DFT results

HfZrCu2 in P4/mmm by DFT-r2SCAN => bulk modulus B 129 GPa
hexagonal Mn₄ZnInC₂ in P6̄m2 by DFT-r2SCAN => total magnetic moment per atom 0.00 μB/atom
cubic Ca₁₂Zn₆Al in Im3̄ by DFT-r2SCAN (remark: metallic, and in good metals electrons carry most of the heat) => ratio of bulk modulus to shear modulus 1.76, longitudinal sound velocity 4.30 km s⁻¹, transverse sound velocity 2.45 km s⁻¹, average sound velocity 2.72 km s⁻¹, Debye temperature θD 261 K, minimum lattice thermal conductivity 0.53 W/mK
monoclinic PdAgAu in C2/m by DFT-r2SCAN => density of states at the Fermi energy including spin-orbit interaction 0.31 per eV per atom
triclinic ZnF₆ in P1̄ by r²SCAN+rVV10 => first-neighbor distance r(F–F) 1.44 Å, NN Zn–F separation 1.95 Å
monoclinic BaPdZrS₃ in P2₁/m by DFT-HSE06 => calculated electronic band gap 0.41 eV
monoclinic Mg₂HgSe₃ in Cc by r²SCAN+rVV10 => me* 0.19 mₑ
orthorhombic Ca₂Fe₅B₄ in Fmmm by DFT-r2SCAN => maximum ρλ over the transport axes 42.2 ×10⁻¹⁶ Ω m², transport spin polarization 36 %